compound, space group, system, theory, remark, result
m-HfO2(001) on a-SiO2, -, Hf atom (bonded to 8 O at 2.05 to 2.60 Å; 3.3 Å from the defect's centre; 1.4 Å into the monoclinic HfO2 from the interface) at an O vacancy with added N (charge +2; spin moment 1 μB; 0.3 Å into the amorphous SiO2 from the interface) in a stack, PBEsol ΔSCF on HSE06 geometries, atoms' shifts narrowly missed their lab check; one small model of the interface; includes a wider rearrangement of the stack; atoms move off their sites; the frozen core made Hf's shifts 21% too large in test molecules, "initial-state component of the Hf 4f CLS vs. the same atom in the defect-free cell 0.81 eV; Hf 4f chemical shift due to final-state effects, relative to the same atom in the defect-free system -0.12 eV"
ordered Hf0.5Zr0.5O2, Pc, "C_O-W_Hf, polar orthorhombic phase, Hf and Zr in alternate (001) planes, charge -2, on the O site with 2 Hf at 2.13 to 2.25 Å and 2 Zr at 2.13 to 2.26 Å, atom: Hf with 6 O at 2.08 to 2.21 Å and 1 C at 2.25 Å, 2.2 Å from the defect", r2SCAN ΔSCF, "such values missed their lab check, which had only other elements; the frozen core may make Hf's shifts 10 to 20% too large", Hf 4f initial-state CLS vs. defect-free bulk -0.57 eV